Computed values

Task: estimate the PET-OMat-S (machine-learned potential) result for Sc$_5$As$_4$Se [#87].
Answer: mean atomic volume 20.7 Å³/atom